First-principles data

Calculations on tetragonal CuAuSn (I4/mmm, tetragonal) (+2.4% [100] uniaxial strain) with DFT (PBEsol) yield a near-Fermi-level density of states (DOS, window half-width ≈ 0.2 eV) of 0.296 states/eV per atom, a strain-induced change in total energy of 2.525 meV per atom and a uniaxial stress (tension positive) of 1.910 GPa. With DFT (PBEsol), we obtain for Mg2HfPO6 (R3) an enthalpy of formation of -2.58 eV atom⁻¹. Calculations on monoclinic Ti6C5S (C2/m, monoclinic) (at 9 GPa) with DFT (PBEsol) yield an average volume per atom of 10.3 Å³/atom. With HSE06 hybrid DFT, we obtain for orthorhombic lead(II,IV) oxide (Pb3O4) (Pbam, orthorhombic) (+1% [100] uniaxial strain) a cell parameter a of 7.218 Å, a unit-cell edge length b of 9.930 Å, a c-axis lattice parameter of 3.438 Å, a volumetric mass density of 9.241 g/cm3, a mean NN distance of 2.203 Å and a minimum first-shell coordination distance d_min of O of 2.143 Å. When unstrained Pb3O4 (minium, tetragonal, P42/mbc) is measured, the density is 8.9 g/cm³.